DFT results

According to r2SCAN+rVV10, Fm-3m CaSe(100) on Fm-3m GeTe(100) has a work of separation of 0.669 J/m², a shortest distance across of 3.03 Å and an interface dipole of -0.858 eV.

According to r2SCAN+rVV10, a ZrO2(001) (P42/nmc)/BiOF(001) (P4/nmm) junction has a work of separation of 1.21 J/m², a shortest distance across of 2.28 Å and an interface dipole of 0.931 eV.

According to r2SCAN+rVV10, P-6m2 WN(10-10) on R-3c Al2O3(11-23), fit 4 (remark: this method failed a lab check: work of separation) has a work of separation of 0.935 J/m².

At the r2SCAN+rVV10 level, an In(110) (I4/mmm)/PbI2(0001) (P63mc) [4H polytype] junction (remark: this method failed a lab check: work of separation) shows a work of separation of 0.241 J/m².